Calculated properties

[PET-MAD-S 1.6 (machine-learned potential)] CdPdLi2 (No. 225): minimum optical phonon frequency ω_min at the Γ point (imaginary modes negative) = 96.78 cm-1
[PBE+D3(BJ)] Al2PSb (R3m), at 8 GPa: mean atomic volume = 22.1 Å^3/atom